Within RPA, on RPBE's structures, the (0001) surface of SmMgPd (space group P-62m) is found to have an adsorption energy ΔE$_{ads}$ of H at the random-phase approximation (RPA) level of -0.73 eV.
Within r2SCAN, tetragonal gadolinium cobalt silicide GdCoSi (space group P4/nmm) is found to have an average energy of a set of vacancies of 2.17 eV.
chalcopyrite MgGeSb$_{2}$ was studied in evGW0, where its theoretical VBM–CBM gap equals 1.17 eV.
the tetragonal In$_{2}$Se$_{2}$S(110) surface (space group I4$_{1}$md) was studied in r2SCAN, where its CH$_{4}$ adsorption energy ΔE$_{ads}$ in the molecular state from r2SCAN equals -0.11 eV.
Within HSE06, triclinic copper vanadium oxide CuV$_{2}$O$_{6}$ (space group P$\bar{1}$) is found to have a formation energy of -2.03 eV atom⁻¹.
CuIn3P2Te2 (space group P-4m2) was studied in HSE06+D3, where its total magnetic moment per atom equals 0.00 μB/atom.
orthorhombic Sc-Ru-Sn compound Sc$_{6}$Ru$_{5}$Sn (space group Immm) was studied in r2SCAN, where its theoretical VBM–CBM gap equals 0.00 eV.
Within PBEsol, cubic Pd-Cu compound Pd$_{7}$Cu (space group Fm$\bar{3}$m) is found to have a G of 59 GPa and a Young's modulus of 161 GPa.
triclinic Ca$_{8}$La$_{8}$NiCo$_{7}$Nb$_{8}$O$_{48}$ (space group P1) was studied in r2SCAN+U, where its compression modulus equals 159 GPa.
the orthorhombic barium palladium sulfide BaPdS$_{2}$(110) surface (space group Cmcm) was studied in r2SCAN, where its VBM depth below vacuum equals 3.47 eV.
Within r2SCAN, a neutral O vacancy in BiNb2O6 (space group C2/m) is found to have a change in net spin moment caused by a single vacancy of 1.93 μB.
The (10-2) surface of Y6Rh2C (space group P21/c) was studied in r2SCAN, where its H$_{2}$ adsorption energy ΔE$_{ads}$ in the molecular state from r2SCAN equals -0.10 eV.
Within r2SCAN+rVV10, ZrZnAl2 (space group P4/mmm) is found to have a formation energy of -0.52 eV atom⁻¹.
tetragonal Zr-Bi compound Zr$_{3}$Bi (space group I$\bar{4}$) was studied in r2SCAN, where its calculated density equals 8.30 g cm⁻³, its E$_{hull}$ (compound itself excluded from the hull) equals -12 meV atom⁻¹, its energy of cohesion equals 5.16 eV atom⁻¹ and its electronic density of states at the Fermi level N(E$_{F}$) equals 0.59 per eV per atom.
Within HSE06, as a correction to r2SCAN, the hexagonal lithium tantalum oxide LiTaO$_{2}$(0001) surface (space group P6$_{3}$/mmc) is found to have a HSE06 electron affinity of -1.50 eV and a HSE06 ionization potential of the most stable surface of 1.22 eV.
Within r2SCAN, the (011) surface of La3Pt4Zn7 (space group Immm) is found to have a surface energy σ of 1.10 J/m².